Calculated properties

At the DFT (r2SCAN) level, SrAgZnGa2 (I-4m2, tetragonal) shows a Ga–Ga nearest-neighbor distance of 2.56 Å, a shortest Ag–Ga distance of 2.61 Å, a shortest Zn–Ga distance of 2.61 Å and a shortest Sr–Ga distance of 3.41 Å. According to r2SCAN+rVV10, RuIrTe6 (P-1, triclinic) has a shortest Ru–Te distance of 2.62 Å and a shortest Ir–Te distance of 2.64 Å. At the r2SCAN+rVV10 level, CsBiBe2Br8 (R-3, rhombohedral) shows a shortest Be–Br distance of 2.09 Å, a shortest Bi–Br distance of 2.88 Å and a shortest Cs–Br distance of 3.81 Å. At the r2SCAN+rVV10 level, BaSr2SnS4 (Imma, orthorhombic) shows a shortest Sr–S distance of 2.97 Å, a shortest Sn–S distance of 3.03 Å and a shortest Ba–S distance of 3.10 Å. At the r2SCAN+rVV10 level, VOF3 (Pm, monoclinic) shows a shortest V–O distance of 1.56 Å and a shortest V–F distance of 1.74 Å. According to r2SCAN+rVV10, RuBi4Br2 (C2/m, monoclinic) has a shortest Ru–Bi distance of 2.76 Å and a shortest Bi–Br distance of 2.96 Å. At the DFT (r2SCAN) level, Tl4Ca3F10 (I4/mmm, tetragonal) shows a shortest Ca–F distance of 2.22 Å and a shortest Tl–F distance of 2.55 Å. According to r2SCAN+rVV10, C9H9NO3 (P-1) has a shortest C–H distance of 1.08 Å, a shortest O–N distance of 1.24 Å, a shortest C–O distance of 1.34 Å and a C–C nearest-neighbor distance of 1.35 Å.